Relaxed structures from a DFT study of As on P's site at the P core of the 30° Shockley partial in InP (F-43m)

They can include metastable forms and reference structures, such as a clean host or a free molecule. Learned potentials proposed many of the starting structures, and made any amorphous part.

The defect in the dipole's cell (AsIn288P287, charge -2), relaxed in r2SCAN:
576
Lattice="22.3452 -20.4671 0.9988 21.172 20.4671 -0.9253 0 0 16.707" pbc="T T T"
P 13.006 9.787 -0.404
In 27.555 7.223 -0.254
P 27.52 9.776 -0.253
In 15.433 10.628 -0.274
In 29.916 10.65 -0.337
P 17.9 6.388 -0.228
P 25.149 6.375 -0.195
In 20.317 7.228 -0.192
P 20.289 9.784 -0.204
In 22.703 10.634 -0.198
P 15.464 13.19 -0.246
P 22.705 13.189 -0.154
In 17.888 14.04 -0.167
In 25.115 14.046 -0.186
In 25.224 3.821 -0.137
P 17.953 16.597 -0.072
P 25.141 16.598 -0.093
In 20.377 17.467 -0.046
P 13.534 -0.487 0.081
In 27.993 -2.983 0.234
In 13.544 -3.042 0.265
P 30.529 -7.23 0.395
P 32.973 -3.742 0.37
In 11.187 -6.573 0.457
In 32.948 -6.323 0.485
P 11.226 -4.066 0.47
P 8.743 -7.282 0.631
In 6.369 -2.989 0.783
In 35.415 -2.927 0.852
P 6.429 -0.438 1.016
In 4.086 0.447 1.034
P 42.919 -0.441 1.108
In 40.539 0.428 1.171
P 35.613 -0.394 1.28
P 4.409 2.994 1.274
In 6.876 3.793 1.376
In 35.925 3.886 1.522
P 6.927 6.366 1.453
P 35.97 6.436 1.56
In 9.363 7.193 1.628
As 9.992 -0.639 1.719
P 11.914 2.927 1.733
P 33.519 3.127 1.691
In 31.148 7.285 1.704
P 31.135 9.825 1.732
In 11.794 10.668 1.666
In 14.317 3.828 1.845
P 14.253 6.389 1.764
P 28.764 6.383 1.829
P 16.658 9.79 1.825
In 26.319 10.632 1.843
P 19.2 2.98 1.946
In 28.827 3.825 1.89
P 21.534 6.381 1.903
In 16.674 7.231 1.851
In 23.944 7.227 1.894
P 23.91 9.781 1.886
In 19.077 10.634 1.884
P 19.091 13.191 1.924
P 26.312 13.182 1.885
In 21.507 14.046 1.943
P 31.26 -0.455 1.98
P 26.429 2.968 1.958
In 21.607 3.826 1.964
P 21.554 16.601 2.037
In 23.967 17.473 2.014
P 17.009 -0.433 2.123
P 24.177 -0.443 2.108
In 12.342 0.415 2.127
In 19.387 0.429 2.104
In 26.575 0.414 2.072
P 19.52 -17.48 2.304
In 21.931 -16.617 2.264
P 22.003 -14.058 2.342
P 19.583 -7.237 2.349
In 21.994 -6.392 2.336
P 21.929 -3.837 2.256
In 17.12 -2.986 2.268
In 24.341 -2.995 2.267
In 33.504 0.661 2.335
In 17.201 -13.192 2.398
In 24.423 -13.211 2.357
P 24.444 -10.65 2.378
P 17.202 -10.638 2.422
In 19.61 -9.792 2.374
In 26.87 -9.816 2.435
P 26.856 -7.254 2.39
In 14.767 -6.419 2.418
P 14.741 -3.869 2.356
P 29.23 -3.841 2.357
In 31.65 -2.953 2.395
In 12.391 -9.859 2.541
In 29.277 -6.4 2.463
In 9.996 -3.176 2.514
P 31.728 -10.692 2.566
P 12.39 -7.328 2.551
P 34.161 -7.221 2.601
In 7.543 -6.426 2.737
In 36.596 -6.401 2.83
P 7.562 -3.886 2.823
P 36.653 -3.841 2.923
In 39.1 -3.009 3.025
P 2.908 -0.436 3.102
In 7.814 0.357 3.09
P 39.356 -0.46 3.247
In 0.542 0.438 3.162
In 36.969 0.372 3.355
P 8.149 2.905 3.449
P 37.093 2.957 3.575
P 10.589 6.301 3.732
In 34.777 7.273 3.668
In 10.612 3.703 3.782
In 32.38 3.989 3.808
P 32.347 6.515 3.798
In 13 7.21 3.835
P 13.008 9.788 3.773
In 29.928 10.66 3.834
P 17.902 6.386 3.95
In 27.559 7.238 3.92
P 27.527 9.79 3.922
In 15.432 10.637 3.904
P 15.455 13.201 3.931
P 15.56 2.978 3.963
P 30.036 2.967 3.966
In 17.97 3.828 4.02
In 25.219 3.824 4.039
P 25.155 6.379 3.981
In 20.318 7.228 3.987
P 20.293 9.785 3.972
In 22.707 10.636 3.979
P 22.714 13.191 4.019
In 17.881 14.043 4.016
In 25.125 14.053 3.986
In 30.121 0.388 4.109
P 22.819 2.971 4.064
P 17.94 16.6 4.12
P 25.169 16.603 4.069
In 20.363 17.467 4.138
P 27.732 -0.453 4.198
P 20.582 -0.433 4.207
In 15.778 0.428 4.185
In 22.974 0.418 4.188
P 23.123 -17.472 4.349
In 20.717 -2.985 4.339
P 13.412 -0.448 4.267
In 18.313 -16.627 4.402
In 25.556 -16.617 4.367
P 25.63 -14.056 4.447
In 20.797 -13.208 4.437
P 23.208 -7.243 4.434
In 18.374 -6.389 4.44
P 18.318 -3.835 4.369
P 25.564 -3.849 4.377
In 13.507 -3.004 4.419
In 27.982 -2.996 4.42
P 18.388 -14.064 4.476
In 28.069 -13.24 4.538
P 28.096 -10.667 4.532
P 20.812 -10.648 4.462
In 15.999 -9.793 4.522
In 23.228 -9.802 4.463
P 15.975 -7.243 4.51
In 25.628 -6.405 4.466
P 32.986 -3.732 4.545
P 13.601 -10.654 4.625
In 30.52 -9.807 4.636
P 30.532 -7.229 4.57
In 11.168 -6.457 4.626
P 11.155 -3.928 4.626
In 32.951 -6.318 4.661
P 8.751 -7.267 4.803
In 6.401 -2.96 4.941
In 35.452 -2.972 5.025
In 33.588 0.653 5.133
P 6.535 -0.424 5.161
In 4.173 0.425 5.167
P 42.866 -0.44 5.311
In 40.482 0.427 5.382
P 4.432 2.981 5.439
P 35.831 -0.473 5.488
In 6.91 3.744 5.545
P 6.94 6.333 5.622
In 35.951 3.895 5.681
P 35.979 6.442 5.743
P 9.805 -0.588 5.825
In 9.368 7.185 5.795
In 11.793 10.667 5.841
P 11.892 2.905 5.921
P 33.563 3.104 5.866
P 14.247 6.375 5.941
In 31.143 7.305 5.905
P 31.133 9.844 5.917
In 14.29 3.807 6.024
In 28.816 3.835 6.033
P 28.761 6.393 6.003
In 16.667 7.225 6.025
P 16.657 9.786 5.999
In 26.322 10.638 6.02
P 19.197 2.98 6.127
P 26.421 2.971 6.132
In 21.605 3.824 6.144
P 21.535 6.38 6.081
In 23.945 7.228 6.07
P 23.913 9.783 6.063
In 19.077 10.631 6.059
P 19.097 13.188 6.097
P 26.318 13.188 6.06
In 21.513 14.047 6.114
P 31.467 -0.384 6.184
P 21.569 16.602 6.205
In 23.985 17.476 6.173
P 16.974 -0.427 6.294
P 24.151 -0.446 6.3
In 12.067 0.345 6.315
In 19.361 0.428 6.278
In 26.539 0.416 6.272
In 21.921 -16.617 6.442
P 21.925 -3.838 6.443
In 17.091 -2.98 6.444
P 19.507 -17.481 6.481
P 22.001 -14.057 6.519
In 24.421 -13.206 6.534
P 19.581 -7.234 6.535
In 21.992 -6.393 6.518
P 14.703 -3.838 6.525
P 29.258 -3.819 6.53
In 24.336 -2.996 6.45
In 17.208 -13.185 6.577
P 17.204 -10.633 6.607
P 24.448 -10.645 6.553
In 19.611 -9.789 6.556
In 26.874 -9.809 6.607
P 26.868 -7.244 6.564
In 14.753 -6.388 6.594
In 29.291 -6.384 6.638
In 31.679 -2.909 6.572
P 31.729 -10.698 6.74
In 12.38 -9.814 6.716
P 12.366 -7.275 6.715
In 9.939 -2.948 6.698
P 34.159 -7.222 6.778
In 7.547 -6.403 6.906
In 36.593 -6.405 7.021
P 7.56 -3.87 6.997
P 36.642 -3.846 7.131
In 39.083 -2.995 7.215
P 2.948 -0.432 7.239
In 7.996 0.315 7.335
In 0.578 0.437 7.316
P 39.3 -0.443 7.472
In 36.912 0.452 7.61
P 8.149 2.902 7.653
P 37.097 3.006 7.764
In 34.765 7.283 7.844
In 10.593 3.726 7.949
P 10.591 6.318 7.91
P 13.01 9.792 7.949
In 32.365 3.907 7.956
P 32.355 6.46 7.964
In 13.003 7.215 8.008
In 29.919 10.677 8.012
P 15.547 2.978 8.14
P 30 3.001 8.131
P 17.898 6.385 8.126
In 27.557 7.233 8.1
P 20.292 9.784 8.149
P 27.525 9.788 8.1
In 15.437 10.632 8.081
P 15.467 13.194 8.108
In 30.176 0.454 8.212
P 22.818 2.97 8.244
In 17.957 3.827 8.196
In 25.222 3.824 8.219
P 25.151 6.379 8.16
In 20.314 7.227 8.163
In 22.706 10.637 8.154
P 22.713 13.193 8.196
In 17.892 14.042 8.188
In 25.124 14.056 8.158
P 25.161 16.607 8.246
P 27.785 -0.436 8.343
In 15.721 0.425 8.35
P 17.962 16.599 8.284
In 20.388 17.467 8.31
P 13.348 -0.432 8.422
P 20.544 -0.432 8.392
In 22.943 0.416 8.377
P 23.132 -17.472 8.516
In 25.566 -16.62 8.523
P 18.292 -3.829 8.547
In 20.696 -2.985 8.518
In 18.328 -16.618 8.587
P 25.635 -14.058 8.616
In 20.804 -13.206 8.616
P 20.821 -10.647 8.638
In 23.235 -9.8 8.639
P 23.217 -7.242 8.609
In 18.36 -6.384 8.62
In 25.636 -6.4 8.639
P 25.578 -3.842 8.55
In 13.471 -2.978 8.601
In 27.996 -2.982 8.588
P 18.395 -14.058 8.654
In 28.074 -13.242 8.692
P 28.096 -10.669 8.701
In 15.986 -9.783 8.699
P 15.955 -7.23 8.687
P 30.53 -7.234 8.746
P 32.974 -3.744 8.724
P 13.582 -10.632 8.803
In 30.521 -9.811 8.808
In 11.148 -6.404 8.793
In 32.949 -6.325 8.839
P 11.108 -3.876 8.776
P 8.744 -7.254 8.976
In 6.393 -2.967 9.107
In 35.415 -2.929 9.207
P 6.516 -0.419 9.301
In 4.158 0.439 9.328
P 42.933 -0.442 9.483
In 40.55 0.425 9.537
P 35.613 -0.397 9.638
P 4.425 2.992 9.612
In 6.892 3.789 9.7
P 6.933 6.366 9.795
In 35.927 3.885 9.875
P 35.974 6.435 9.912
P 33.521 3.127 10.045
In 9.368 7.194 9.971
In 11.796 10.669 10.019
P 9.793 -0.56 10.13
P 11.883 2.92 10.092
P 14.246 6.38 10.118
In 31.15 7.302 10.056
P 31.132 9.846 10.083
In 14.283 3.813 10.199
In 28.829 3.833 10.243
P 28.768 6.392 10.182
In 16.667 7.225 10.203
In 23.938 7.226 10.248
P 16.658 9.786 10.179
P 23.909 9.781 10.24
In 19.078 10.634 10.236
In 26.317 10.636 10.195
P 26.31 13.187 10.236
P 31.262 -0.455 10.332
P 19.182 2.975 10.303
P 26.431 2.971 10.311
In 21.593 3.819 10.32
P 21.528 6.375 10.258
P 19.099 13.193 10.277
In 21.517 14.051 10.293
In 26.578 0.417 10.424
P 21.578 16.608 10.39
In 23.997 17.48 10.356
P 16.901 -0.422 10.484
P 24.181 -0.444 10.459
In 12.064 0.369 10.501
In 19.306 0.421 10.46
In 21.937 -16.621 10.616
P 21.93 -3.839 10.608
In 17.064 -2.974 10.624
In 24.342 -2.996 10.62
P 19.526 -17.482 10.658
P 22.009 -14.061 10.696
In 24.428 -13.214 10.708
P 24.448 -10.653 10.73
In 19.613 -9.792 10.727
P 26.859 -7.254 10.739
P 19.586 -7.238 10.701
In 21.996 -6.394 10.689
P 14.667 -3.822 10.71
P 29.233 -3.842 10.709
In 31.651 -2.953 10.748
In 33.504 0.662 10.688
In 17.203 -13.19 10.751
P 17.205 -10.637 10.772
In 26.872 -9.816 10.778
In 14.734 -6.374 10.775
In 29.28 -6.401 10.815
P 31.73 -10.69 10.919
In 12.365 -9.769 10.894
P 12.33 -7.216 10.904
In 9.916 -2.945 10.876
P 34.163 -7.22 10.956
In 7.539 -6.414 11.079
In 36.598 -6.4 11.185
P 7.552 -3.881 11.165
P 36.656 -3.84 11.278
In 39.106 -3.011 11.379
P 3.002 -0.427 11.443
In 7.877 0.399 11.407
In 0.61 0.431 11.516
P 39.359 -0.462 11.606
In 36.972 0.37 11.71
P 8.111 2.947 11.818
P 37.098 2.954 11.926
In 34.773 7.285 12.006
In 10.573 3.723 12.11
P 10.585 6.315 12.091
P 32.346 6.52 12.148
P 13.009 9.788 12.128
In 32.381 3.992 12.159
In 13 7.209 12.187
In 29.928 10.668 12.188
P 15.529 2.969 12.32
P 30.038 2.969 12.317
P 17.891 6.375 12.304
P 25.155 6.379 12.333
In 20.308 7.222 12.34
In 27.559 7.242 12.272
P 20.29 9.78 12.326
P 27.527 9.795 12.275
In 15.433 10.636 12.257
In 22.704 10.636 12.332
P 15.459 13.201 12.285
In 25.128 14.055 12.339
P 22.817 2.969 12.414
In 17.948 3.815 12.377
In 25.218 3.823 12.39
P 22.716 13.193 12.374
In 17.886 14.043 12.368
P 25.176 16.612 12.432
P 27.736 -0.454 12.548
P 20.57 -0.437 12.532
In 22.965 0.416 12.529
In 30.123 0.389 12.46
P 17.95 16.601 12.472
In 20.375 17.468 12.487
In 15.651 0.417 12.564
P 23.137 -17.475 12.699
In 25.567 -16.623 12.703
P 25.568 -3.852 12.727
P 18.305 -3.836 12.702
In 20.706 -2.988 12.683
P 13.234 -0.431 12.681
In 18.318 -16.63 12.755
P 18.392 -14.067 12.826
P 25.636 -14.06 12.798
In 20.802 -13.212 12.789
P 20.817 -10.651 12.813
In 23.232 -9.805 12.814
P 15.967 -7.239 12.841
P 23.212 -7.247 12.785
In 18.369 -6.389 12.785
In 25.631 -6.408 12.816
In 13.457 -2.977 12.806
In 27.985 -2.997 12.771
In 28.068 -13.225 12.869
P 28.095 -10.656 12.88
P 13.595 -10.639 12.946
In 15.997 -9.788 12.865
P 30.533 -7.227 12.924
P 32.986 -3.732 12.898
In 30.522 -9.804 12.987
In 11.117 -6.352 13.004
In 32.952 -6.316 13.014
P 11.052 -3.785 13.023
P 8.734 -7.254 13.158
In 6.423 -3.001 13.289
In 35.453 -2.972 13.377
P 6.645 -0.443 13.489
In 4.243 0.431 13.532
In 33.586 0.655 13.485
P 42.893 -0.439 13.651
In 40.502 0.426 13.729
P 35.827 -0.473 13.841
P 4.434 2.989 13.795
In 6.879 3.826 13.881
In 35.951 3.895 14.026
P 6.929 6.39 13.974
P 35.979 6.442 14.078
P 33.563 3.105 14.217
In 9.367 7.2 14.151
In 11.795 10.671 14.195
P 11.84 2.887 14.281
P 14.232 6.357 14.299
In 31.142 7.301 14.256
P 31.131 9.84 14.267
In 14.268 3.786 14.382
In 28.816 3.833 14.384
P 21.532 6.377 14.432
P 28.76 6.391 14.354
In 16.656 7.213 14.38
In 23.942 7.224 14.422
P 16.651 9.777 14.352
P 23.907 9.779 14.417
In 19.073 10.626 14.412
In 26.316 10.629 14.374
P 26.303 13.179 14.42
P 31.466 -0.383 14.537
P 19.197 2.976 14.475
P 26.421 2.969 14.482
In 21.605 3.822 14.495
P 19.096 13.185 14.45
In 21.512 14.046 14.468
In 23.986 17.478 14.534
P 16.985 -0.438 14.602
P 24.153 -0.449 14.639
In 19.37 0.423 14.605
In 26.54 0.415 14.619
P 21.571 16.603 14.561
P 19.515 -17.48 14.834
In 21.93 -16.621 14.792
P 21.926 -3.841 14.783
In 17.097 -2.99 14.786
In 24.337 -2.999 14.797
P 22.005 -14.06 14.873
In 17.209 -13.188 14.923
In 24.425 -13.209 14.884
P 17.205 -10.636 14.947
P 24.449 -10.647 14.907
In 19.613 -9.792 14.902
P 19.583 -7.238 14.876
P 26.868 -7.244 14.918
In 14.758 -6.41 14.937
In 21.993 -6.395 14.865
P 14.711 -3.861 14.857
P 29.258 -3.819 14.884
In 31.679 -2.908 14.924
In 12.095 0.382 14.861
In 12.38 -9.829 15.043
In 26.874 -9.808 14.961
P 12.366 -7.29 15.024
In 29.291 -6.383 14.992
P 31.73 -10.687 15.096
P 34.16 -7.219 15.132
In 9.933 -3.104 15.246
In 7.535 -6.439 15.271
In 36.595 -6.404 15.372
P 7.527 -3.9 15.38
P 36.643 -3.845 15.483
In 39.083 -2.994 15.563
P 2.982 -0.428 15.59
In 0.597 0.434 15.66
In 7.663 0.429 15.687
P 39.299 -0.441 15.811
P 9.942 -0.635 16.039
In 36.911 0.455 15.957
P 8.09 2.958 15.988
P 37.095 3.011 16.114
In 34.768 7.263 16.184
In 10.57 3.722 16.314
In 32.363 3.901 16.308
P 10.578 6.313 16.269
P 32.354 6.452 16.315
In 12.995 7.209 16.366
P 15.563 2.974 16.49
P 29.997 2.998 16.483
In 17.972 3.833 16.547
In 30.173 0.451 16.565
P 22.822 2.968 16.593
P 20.565 -0.435 16.72
P 27.78 -0.438 16.695
In 15.866 0.433 16.705
In 22.959 0.414 16.718
P 23.132 -17.474 16.873
In 18.328 -16.617 16.938
In 25.562 -16.621 16.884
P 18.311 -3.839 16.882
P 25.575 -3.843 16.902
In 20.71 -2.987 16.861
P 18.392 -14.056 17.005
P 25.633 -14.059 16.973
In 20.802 -13.205 16.966
P 20.818 -10.645 16.99
In 15.992 -9.802 17.044
In 23.233 -9.8 16.992
P 15.968 -7.251 17.024
P 23.214 -7.241 16.961
In 18.37 -6.394 16.964
In 25.634 -6.401 16.993
In 28.065 -13.229 17.06
P 13.589 -10.657 17.128
P 28.093 -10.66 17.062
In 30.519 -9.806 17.166
